Within MACE-MPA-0 (machine-learned potential), ErCoAgB2 [I-4m2, #119] is found to have a lowest optical phonon at the zone centre (negative if imaginary) of 66.48 cm⁻¹.
Within PBE, Y3NiAlS7 [P63, #173] (under biaxial strain of +1% in the (0001) plane) (remark: doubtful) is found to have a lattice constant c of 6.061 Å, a shortest distance from Ni to its first shell of neighbours of 2.432 Å, a longest distance from Ni to its first shell of neighbours of 2.453 Å and a strain normal to the (0001) plane of -0.975 %.
CoNi2Si6 [Immm] was studied in vdW-DF-cx (remark: doubtful: it includes the strain energy of another functional's geometry), where its energy of formation equals -0.5 eV per atom.
wurtzite SiGe was studied in SevenNet-l3i5 (machine-learned potential), where its shear modulus (Hill average) equals 38.52 GPa, its Young's modulus (Hill average) equals 98.06 GPa, its elastic constant C11 equals 127.4 GPa, its elastic constant C12 equals 49.94 GPa, its elastic constant C13 equals 39.59 GPa and its elastic constant C33 equals 135.0 GPa.